Dy2O3 (space group Ia-3), Ru on Dy's site, on the 8a site with 6 O neighbours at a mean 2.28 Å by DD-RSH-CAM -> zero-phonon energy for hole capture at a centre of charge 0 3.73 eV, relaxation energy for hole capture in charge state 0 0.96 eV, mean energy of the phonons coupled to hole capture by a centre of charge 0 69 meV, lower-bound estimate of the Huang–Rhys parameter S for hole trapping in charge state 0 13.9, classical activation barrier to radiationless hole capture at a centre of charge 0 2.01 eV, photoluminescence peak energy for radiative recombination of a valence-band hole with the defect in charge state 0 2.77 eV
Ge(111), with one H on each top Ge atom, after replacing 2.4 H per nm² by Br, reaction H(surface) + HBr(g) → Br(surface) + H2(g), 1.25 nm² cell by RPBE//r²SCAN+rVV10 (remark: r2SCAN+rVV10 missed its lab check on metals) -> average ΔE of reaction over the coverage range from zero to the present coverage -0.70 eV, average ΔE of reaction over the coverage range from 0.8 per nm² to the present coverage -0.69 eV
amorphous In-Ga oxide (In:Ga = 2:1), O atom (neighbours Ga at 2.04 Å (which has 5 O), In at 2.07 Å (5 O), In at 2.24 Å (4 O), In at 2.27 Å (5 O); 2.57 Å from the defect) at an O vacancy holding one H (charge -1; as H on metal; the missing O was bonded to 4 In; nearest metals In at 2.1 Å, In at 2.2 Å, In at 2.3 Å, In at 2.4 Å and Ga at 2.7 Å) by r²SCAN (remark: such values missed their lab check; a learned potential made the glass; it may ionize in a larger cell; metals trap two of the electrons, and in HSE06 such forms are almost never as stable as charge +1) -> ¹⁷O NMR quadrupolar coupling parameter C_Q -2.32 MHz, electric field gradient asymmetry parameter 0.20
bare MgO(100), ligand transfer O* + BBr3 → O-BBr2* + Br*, which hands Br to a top Mg atom (originally bonded to 5 O), 1.41 nm² cell by r²SCAN+rVV10 -> ΔZPE_ads (before reaction) 0.02 eV
the reaction 4 Pt(s) + B2H6(g) → 2 Pt2B(s) + 3 H2(g) by RPBE//rev-vdW-DF2 (remark: not checked against measurements) -> reaction energy from total electronic energies -0.84 eV, thermodynamic driving force as ΔG of reaction at 200 °C, each gas at 1 bar -2.33 eV, thermodynamic driving force as ΔG of reaction at 300 °C, each gas at 1 bar -2.56 eV, thermodynamic driving force as ΔG of reaction at 400 °C, each gas at 1 bar -2.81 eV
surface decomposition of NH₃* to NH₂* + H* on the Al termination of NiAl(100) by optB88-vdW//rev-vdW-DF2 (remark: the same calculation in rev-vdW-DF2 missed its lab check) -> forward barrier Ea,fwd, referenced to the adsorbed reactant 0.79 eV, ETS relative to the gas-phase reactant -0.50 eV
Sn_i in amorphous Si₂N₂O, q = +2 e, Fermi level in mid-gap, arithmetic mean over the global-minimum sites of the cells by r²SCAN (remark: not checked against measurements; a learned potential made the glass; the guest binds to a flaw of the glass in some cells) -> formation energy in the Sn-rich limit (bulk Sn reference) 2.91 eV, formation energy with μ_Sn set to the energy of an isolated Sn atom -0.22 eV
a-InZnO (In:Zn = 5:1), O atom (neighbours In at 2.06 Å (which has 5 O), Zn at 2.10 Å (4 O), Zn at 2.15 Å (5 O), In at 2.29 Å (5 O); 2.8 Å from the defect) at an O vacancy (charge +2; the missing O was bonded to 2 In and 1 Zn; nearest metals Zn at 2.3 Å, In at 2.5 Å, In at 2.9 Å, Zn at 3.2 Å and In at 3.2 Å) by HSE06 on r²SCAN geometries (remark: such values missed their lab check; a learned potential made the glass) -> ¹⁷O NMR quadrupolar coupling parameter C_Q 3.56 MHz, electric field gradient asymmetry parameter 0.35
amorphous SiO₂ surface with an OH density of 4.1 nm⁻², etch step (*O)2SiF(OH) + HCl(g) → (*O)2SiClF + H2O(g) (HCl replacing OH), Si site, starting bonds (Å): F 1.59, O 1.59, O 1.61, O 1.63, cell 1.45 nm² by ωB97M-V//r²SCAN+rVV10 with a CCSD(T) cluster correction (remark: not checked against measurements; one patch of a glass that a learned potential made; one site of one small amorphous model; the reference surface relaxed to a lower form; the surface is metastable, as it has a lower form) -> binding energy of the reactant on the surface before reaction (negative if bound) -0.41 eV
Ho-doped antipolar orthorhombic Pbca ZrO₂ with 12.5% Ho on the cation sites and 3.12% charge-compensating O vacancies on the O sites, cell and ions relaxed to zero stress, single Zr₂₈Ho₄O₆₂ SQS cell by r²SCAN (remark: not checked against measurements) -> shortest cell edge in the pseudocubic setting 5.094 angstrom, intermediate-length cell edge in the pseudocubic setting 5.157 angstrom, longest pseudocubic lattice parameter 5.285 angstrom
beta-gallium oxide (space group C2/m, no. 12), point defect Ir_Ga, most favourable atomic arrangement for each defect charge by r²SCAN (remark: not checked against measurements) -> relaxation volume in charge state 0 4.0 Å^3, slope of the defect formation energy versus biaxial strain in the (001) plane (tensile positive) for charge state 0 -79 meV/%, strain derivative of the defect formation energy under uniaxial tension along [100], charge state 0 -12 meV/%
reaction N2H4* → 2 NH2* on Ir(111) precovered with 1.9 hfac per nm², 1.61 nm² cell, hfac: hexafluoroacetylacetonate by RPBE//rev-vdW-DF2 (remark: not checked against measurements; the layer rearranges into a higher form than its reference, and a lower one may exist) -> reaction energy for separately adsorbed reactants and products -0.37 eV
N on O's site near the interface of amorphous Al2O3 on amorphous InGa3Zn2O8, 1.1 Å into the amorphous InGa3Zn2O8 from interface 1, at a site bonded to 2 Ga + 1 In by HSE (remark: one site in one model; the glass itself may hold the carrier; includes a wider rearrangement of the stack; not converged with the cell's size; this method missed its lab check; includes rebonding) -> Franck–Condon (vertical) transition level from charge +3 to +2, above Ev of a-InGa₃Zn₂O₈ 3.60 eV, lattice relaxation energy following the vertical +3 → +2 transition 1.61 eV, Franck–Condon (vertical) transition level from charge +2 to +3, above Ev of a-InGa₃Zn₂O₈ 0.11 eV, lattice relaxation energy following the vertical +2 → +3 transition 1.87 eV, mass-weighted distortion ΔQ (+3/+2) 10.7 amu^½ Å
Ga DB backed by three N atoms near the GaN(11̄00)/SiO₂ interface, 0.7 Å into the GaN from interface 1, total charge +1, reaction: Ga-H + H on an anion → bare Ga + H2 by HISS + transition-state theory with a kT/h prefactor (remark: one path at one site in one model; the H2 is bound to the site; not checked against measurements) -> log10(k_forward [s⁻¹]), ZPE included, at 125 °C 9.3, log10(k_forward [s⁻¹]), ZPE included, at 400 °C 11.0
4H-silicon carbide, Sc_Si–Sc_Si, Si(k) and Si(k) sites, total magnetization 1 μ_B (q = -1) and 0 μ_B (q = -2) by HISS (remark: the pair isn't bound at some charges; from an extrapolated curve; such barriers missed their lab check, and real ones can be far lower) -> Eb,p (classical, CC diagram, q = -2 before capture) 0.53 eV
Ti substituting for Sc at the coincidence interface of Al3Sc(111) with Ti(0001), Γ = 1/0.87 atoms/nm², 1:4 interface supercell, twisted by 0°, Ti lattice strained -1.6% and -1.6% by GGA-PBEsol (remark: not checked against measurements; an idealized interface, with no sites tried inside the Ti) -> energy of the solute at its most stable segregation site minus that on a substitutional site in bulk Al₃Sc -0.31 eV